According to r²SCAN, the (221) surface plane of V₈N (C2/m) has an electron work function of 4.69 eV.
At the r²SCAN level, the (331) surface of TiNbRe2 (Fm-3m) shows an electron work function of 4.32 eV.
At the r²SCAN level, the (113) surface plane of Cu₁₅Au₄Ge (P4/mmm) shows an electron work function of 4.72 eV.
At the r²SCAN level, the (100) surface plane of LaPd₂GaSi (P4/nmm) shows an electron work function of 3.86 eV.
According to r²SCAN, the (102) surface plane of CaZnBi₂ (P4/nmm) has an electron work function of 3.73 eV.
According to r²SCAN, the (112) surface of Sr5Sn2Bi (I4/mcm) has an electron work function of 2.33 eV.
According to r²SCAN, the (103) surface plane of RuRh₂ (I4/mmm) has an electron work function of 5.07 eV.
At the r²SCAN level, the (101̄0) surface plane of Ca₃Pt₂ (R3̄) shows an electron work function of 2.98 eV.
At the r²SCAN level, the (311̄) surface plane of Sm₂C₂Te (C2/c) shows an electron work function of 3.15 eV.
According to r²SCAN, the (110) surface plane of CuAl (Pm3̄m) has an electron work function of 4.44 eV.
At the r2SCAN+rVV10 level, the (110) surface plane of Ag₄SnSe₅ (I4/m) shows an electron work function of 5.11 eV.
At the r²SCAN level, the (101) surface plane of Ba₃Pt₂Zn (Pnma) shows an electron work function of 2.28 eV.
At the r²SCAN level, the (310) surface plane of Nb₄W₅ (I4/mmm) shows an electron work function of 3.86 eV.
At the r²SCAN level, the (010) surface plane of Sc₅GeSe₅ (C2/m) shows an electron work function of 3.82 eV.
At the r²SCAN level, the (211) surface of Ti2Zn2Al (P4/m) shows an electron work function of 4.30 eV.
At the r²SCAN level, the (100) surface plane of Mo₄Co₂C (Fd3̄m) shows an electron work function of 3.83 eV.